Within LDA on r2SCAN+rVV10 geometries, a free-standing (001) film of 6 cation layers cut from polar orthorhombic (Pca21) Hf0.5Zr0.5O2 (polar axis c, Hf and Zr in alternate planes, with 3 H2O taken up on each face and 1 × (H⁺ taken off on the positive face and H⁺ added on the negative face) per 26 Å² cell) (remark: not checked against measurements; some molecules are loosely bound and turn easily; sensitive to the arrangement of H) is found to have a vacuum level at the polarization's positive face minus that at its negative face of 0.92 eV.
Within LDA on r2SCAN+rVV10 geometries, a slab model of the orthorhombic Pca21 ZrO$_2$ (001) surface (free-standing, 6 cation layers) (polar axis c, at -1.5% biaxial strain, with 1 × (OH⁻ added on the positive face and H⁺ added on the negative face) per 26 Å² cell) (remark: not checked against measurements; sensitive to the arrangement of H) is found to have a vacuum level at the polarization's positive face minus that at its negative face of -0.43 eV.
Within r2SCAN on r2SCAN+rVV10 geometries, a slab model of the orthorhombic Pca21 HfO$_2$ (111) surface (free-standing, 5 cation layers) (polar axis c, with 3 H2O taken up on each face and 1 × (H⁺ taken off on the positive face and H⁺ added on the negative face) per 45 Å² cell) (remark: not checked against measurements; sensitive to the arrangement of H) is found to have a vacuum level at the polarization's positive face minus that at its negative face of 0.97 eV.